[MACE-MPA-0+D3(BJ) (machine-learned potential)] GaAl2As3 (I-4m2), neutral Al antisite on the Ga site, 30-atom cell, μ_i = μ_i(pure element): formation energy E_f = -0.2 eV
[DFT-r2SCAN] Si3CGe2 (I-4m2), neutral C-on-Ge antisite, 30-atom cell, from the pure elements (remark: doubtful: it includes the strain energy of another functional's geometry): formation energy E_f = -0.3 eV